Calculated properties

r2SCAN+rVV10 predicts that the band of the bend of OH bonded to Hf and Si (mixed with the Si-O stretch of OH bonded to Si; one mode per cell) at the reacting site before the step O-Hf(OMe)3* + H2S → O-Hf(OMe)2(SH)* + MeOH (earlier: Hf(OMe)4 monomer binds at O-H and loses OMe as MeOH) on α-cristobalite SiO₂(101) slab bearing 4.9 single silanols (≡Si-OH) per square nanometer of surface (1.6 nm² cell) (remark: not checked against measurements) has an infrared intensity per cell for polarization perpendicular to the surface of 86 km/mol.